MgLa2Pd2 [P4/mbm], neutral Pd vacancy, 30-atom simulation cell by HSE06 → DOS near EF (about ±0.4 eV) 0.604 states/eV per atom
CsCl-type PdAl, Pd-site Ni, substitution level 1/16 by r2SCAN+rVV10 → DOS near EF (about ±0.4 eV) 0.326 states/eV per atom
SrCu2Se2 [P-3m1], (11-20) surface, 8.2 Å film by PBEsol → surface energy σ 0.45 J/m2
Ca3Rh8In [Cm] by BEEF-vdW → DOS near EF (about ±0.4 eV) 1.041 states/eV per atom